First-principles data

Q: What does DFT (r2SCAN) give for CaCoGe (space group P4/nmm) (at 6 GPa)?
A: The near-Fermi-level density of states (DOS, window half-width ≈ 0.2 eV) is 0.560 states/eV per atom, the arithmetic mean of the Voigt and Reuss shear moduli is 55.25 GPa, the modulus of elasticity (Hill average) is 140.3 GPa, the elastic tensor component C11 is 196.3 GPa, the elastic tensor component C12 is 62.99 GPa and the elastic tensor component C13 is 68.78 GPa.

Q: What does DFT (PBEsol) give for HfTiNb2Si4 (space group Pmmm)?
A: The near-Fermi-level density of states (DOS, window half-width ≈ 0.2 eV) is 0.534 states/eV per atom.

Task: estimate the OFR2 result for Ag7Ge (space group Fm-3m) (on the lattice of Pd7Ge).
Answer: near-Fermi-level density of states (DOS, window half-width ≈ 0.2 eV) 0.238 states/eV per atom

Q: What does LAK give for ruthenium(IV) sulfide (space group P42/mnm)?
A: The near-Fermi-level density of states (DOS, window half-width ≈ 0.2 eV) is 0.383 states/eV per atom.

Q: What does DFT (PBEsol) give for CuFe3Ni3 (space group R3m) (remark: doubtful)?
A: The near-Fermi-level density of states (DOS, window half-width ≈ 0.2 eV) is 1.094 states/eV per atom and the largest on-site spin moment is 2.402 μ_B.

Q: What does optB88-vdW give for hexagonal tantalum diboride (+3.6% uniaxial strain along [11-20])?
A: The near-Fermi-level density of states (DOS, window half-width ≈ 0.2 eV) is 0.345 states/eV per atom, the mean carrier speed at the Fermi energy is 8.353 10⁵ m/s, the strain energy E_s is 16.23 meV atom⁻¹ and the σ (uniaxial, tension positive) is 14.53 GPa.

Task: estimate the r2SCAN-L result for Hf4NbN4 (space group I4/m).
Answer: near-Fermi-level density of states (DOS, window half-width ≈ 0.2 eV) 0.322 states/eV per atom

Q: What does r2SCAN+rVV10 give for Al3Te2Se2 (space group C2/m) (+0.75% biaxial strain in the (100) plane)?
A: The near-Fermi-level density of states (DOS, window half-width ≈ 0.2 eV) is 0.217 states/eV per atom.